Q: What does GGA-PBEsol give for tetragonal YScAlN<sub>3</sub> (I4mm) (remark: doubtful: the gap is so narrow that the bands may be inverted)?
A: The reciprocal of the direction-averaged inverse hole effective mass is 0.387 m0.

Q: What does GGA-PBE give for zinc-blende HfC (F-43m)?
A: The reciprocal of the direction-averaged inverse hole effective mass is 0.707 m0.

Task: estimate the GGA-PBE result for orthorhombic ordered CdS<sub>0.2</sub>Se<sub>0.6</sub>Te<sub>0.2</sub> (Imm2).
Answer: reciprocal of the direction-averaged inverse hole effective mass 0.156 m0

Q: What does LDA give for monoclinic GeSi<sub>2</sub>N<sub>4</sub> (Cc) (+1% axial strain in the [010] direction) (remark: doubtful)?
A: The reciprocal of the direction-averaged inverse hole effective mass is 1.324 m0.

Task: estimate the r²SCAN result for trigonal ordered InTe<sub>0.5</sub>Se<sub>0.25</sub>S<sub>0.25</sub> (P3m1) (+1.5% (0001) biaxial strain, out-of-plane dimension fixed).
Answer: reciprocal of the direction-averaged inverse hole effective mass 0.148 m0

Q: What does GGA-PBEsol give for BST50 (P4/mmm) (constrained to the BaSrHf2O6 lattice) (remark: doubtful)?
A: The reciprocal of the direction-averaged inverse hole effective mass is 1.266 m0.

Task: estimate the MS2 result for monoclinic AgBi<sub>2</sub>S<sub>3</sub>Br (P2<sub>1</sub>/m) (+1.2% axial strain in the [100] direction) (remark: doubtful).
Answer: reciprocal of the direction-averaged inverse hole effective mass 0.511 m0

Q: What does GGA-PBE give for rhombohedral ordered NaTa<sub>0.5</sub>Nb<sub>0.5</sub>O<sub>3</sub> (R3) (remark: doubtful)?
A: The reciprocal of the direction-averaged inverse hole effective mass is 2.580 m0.